With LDA, we obtain for LaScO3 (P3m1) (remark: doubtful: the cell is unstable against strain in DFT) an elastic constant C11 of 215.4 GPa, an elastic constant C12 of 173.7 GPa, an elastic constant C13 of 96.95 GPa, an elastic constant C33 of 162.6 GPa and an elastic constant C44 of 75.31 GPa.

Calculations on O6 Pb1 Sr1 Ti2 (P4mm) with GGA-PBEsol (remark: doubtful: the cell is unstable against strain in DFT) yield an elastic constant C11 of 313.5 GPa, an elastic constant C12 of 98.52 GPa, an elastic constant C13 of 87.95 GPa, an elastic constant C33 of 133.1 GPa and an elastic constant C44 of -141.1 GPa.

With r²SCAN, we obtain for bcc lanthanum (remark: doubtful: the cell is unstable against strain in DFT) an elastic constant C11 of -23.43 GPa, an elastic constant C12 of 40.82 GPa and an elastic constant C44 of 1.82 GPa. Experiment gives La (Im-3m) a C44 of 10 GPa (bcc, bcc phase, stabilised by temperature).

Calculations on Au1 Bi2 Tl1 (P4/mmm) with SevenNet-0 (machine-learned potential) (remark: doubtful: it relaxed to a cell whose proportions differ from the given one's by over 8%) yield an elastic constant C11 of 57.22 GPa, an elastic constant C12 of 53.46 GPa, an elastic constant C13 of 36.10 GPa, an elastic constant C33 of 37.54 GPa and an elastic constant C44 of -2.52 GPa.

Calculations on Ge2 Ir2 Ni1 Si1 (P3m1) with MACE-MPA-0 (machine-learned potential) yield an elastic constant C11 of 208.4 GPa, an elastic constant C12 of 167.6 GPa, an elastic constant C13 of 66.04 GPa, an elastic constant C33 of 82.29 GPa and an elastic constant C44 of -84.77 GPa.

With PET-OMAD-S (machine-learned potential), we obtain for scandium oxide (R-3m) (on the lattice of V2O3) an elastic constant C11 of 73.33 GPa, an elastic constant C12 of 2.98 GPa, an elastic constant C13 of -7.81 GPa, an elastic constant C33 of 25.72 GPa and an elastic constant C44 of -10.93 GPa.

With SevenNet-0 (machine-learned potential), we obtain for C2 Ga1 Mg1 Sc1 (P-4m2) an elastic constant C11 of 112.1 GPa, an elastic constant C12 of 155.1 GPa, an elastic constant C13 of 58.83 GPa, an elastic constant C33 of 225.0 GPa and an elastic constant C44 of 40.02 GPa.

With SevenNet-0 (machine-learned potential), we obtain for Al1 Co1 Ru1 (F-43m) an elastic constant C11 of 121.0 GPa, an elastic constant C12 of 97.36 GPa and an elastic constant C44 of -42.98 GPa.

Calculations on Au1 In1 Sb2 (P3m1) with PET-OMAD-S (machine-learned potential) yield an elastic constant C11 of 44.23 GPa, an elastic constant C12 of 47.08 GPa, an elastic constant C13 of 51.28 GPa, an elastic constant C33 of 83.15 GPa and an elastic constant C44 of 6.36 GPa.

Calculations on B2 PtAl with MACE-MPA-0 (machine-learned potential) yield an elastic constant C11 of 141.7 GPa, an elastic constant C12 of 204.6 GPa and an elastic constant C44 of 71.81 GPa.

With PET-MAD-S 1.6 (machine-learned potential), we obtain for Ge1 Pd1 V1 (P4/nmm) an elastic constant C11 of 194.1 GPa, an elastic constant C12 of 157.5 GPa, an elastic constant C13 of 95.87 GPa, an elastic constant C33 of 313.1 GPa and an elastic constant C44 of -1.09 GPa.

Calculations on Ca2 P2 Zn1 (I4/mmm) with GGA-PBEsol yield an elastic constant C11 of 91.36 GPa, an elastic constant C12 of 31.18 GPa, an elastic constant C13 of 9.27 GPa, an elastic constant C33 of 113.9 GPa and an elastic constant C44 of -2.43 GPa.